Computed values

According to r²SCAN+D4, Ge3AsP2 in No. 12 has a magnetic moment of 0.00 μB/atom.
According to Boltzmann equation in r²SCAN, MgGeP2 in No. 122 has a share of the lattice thermal conductivity that is tunnelling between modes at 300 K by the Boltzmann equation in r2SCAN of 0.93 %, a ratio of the lattice thermal conductivity in r2SCAN at 300 K in the best direction to that in the worst of 1.15, a lattice thermal conductivity in r2SCAN at 300 K in the worst direction of 22.57 W/(m K), a mean width of the phonons, as a share of their frequency, in r2SCAN at 300 K of 0.7 % and a mean lattice thermal conductivity at 300 K by the Boltzmann equation in r2SCAN of 23.66 W/(m K).
According to r²SCAN+rVV10, the (101) surface of In2ZnTe4 in No. 82 has a surface energy of 0.47 J/m2.
According to r²SCANh, CuNbO3 in C2/m has a magnetic moment of 0.00 μB/atom.
At the r²SCAN level, the (210) surface of PdSe in P42/m shows a surface energy of 0.78 J/m2.
At the Eliashberg theory (on r²SCAN's linear response, with PBEsol's spin-orbit correction) level, Bi4Ca10O3 in No. 139 shows a Sommerfeld coefficient γ in r2SCAN, with any correction for spin-orbit coupling of 22.30 mJ/(mol K²), a superconducting temperature by anisotropic Eliashberg theory in r2SCAN, with any correction for spin-orbit coupling of 0.1 K, an electron-phonon coupling λ of 0.30, a superconducting temperature by isotropic Eliashberg theory in r2SCAN, with any correction for spin-orbit coupling of 0.0 K, a product of λ and the phonons' mean square energy in r2SCAN, with any correction for spin-orbit coupling of 114 meV² and a logarithmic mean energy of the phonons that couple in r2SCAN, with any correction for spin-orbit coupling of 13.9 meV.
At the Boltzmann equation in PBEsol level, kesterite SnZnAg2Te4 (temperature: 300) shows a mean width of the phonons, as a share of their frequency, at 300 K by the Boltzmann equation in PBEsol of 3.37 % and a share of the lattice thermal conductivity that is tunnelling between modes at 300 K by the Boltzmann equation in PBEsol of 3.40 %.
At the r²SCAN level, Ta3Nb2B6 in Cmmm shows a formation energy of -0.85 eV/atom.
According to r²SCAN, rock-salt HgSe in Fm-3m has a magnetic moment of 0.00 μB/atom.
At the r²SCAN level, rhombohedral LaGaO3 in R-3c shows a density of 7.23 g/cm³, an energy above competing phases of -15 meV/atom and a cohesive energy of 6.02 eV/atom. Experimentally, LaGaO3 (perovskite, Pnma) has a density of 7.208 g/cm³ (from unit-cell volume).
At the Boltzmann equation in r²SCAN+rVV10, with Li's mass set to 107.9 level, AlInLi2Se4 in No. 82 (temperature: 300, mass of: Li, mass: 107.9) shows a share of the lattice thermal conductivity that is tunnelling between modes at 300 K by the Boltzmann equation in r2SCAN, with one element's mass changed of 2.00 %, a share of the heat-carrying phonons' scattering that is by four-phonon collisions at 300 K by the Boltzmann equation in r2SCAN, with one element's mass changed of 13.0 %, a free path beyond which half of the heat is carried at 300 K by the Boltzmann equation in r2SCAN, with one element's mass changed of 106.1 nm, a lattice thermal conductivity along a at 300 K by the Boltzmann equation in r2SCAN, with one element's mass changed of 3.26 W/(m K), a lattice thermal conductivity along b at 300 K by the Boltzmann equation in r2SCAN, with one element's mass changed of 3.26 W/(m K) and a lattice thermal conductivity along c at 300 K by the Boltzmann equation in r2SCAN, with one element's mass changed of 4.15 W/(m K).
At the r²SCAN level, the (114) surface of Sn2CdBeP4 in No. 82 (remark: may be polar) shows a surface energy of 0.83 J/m2.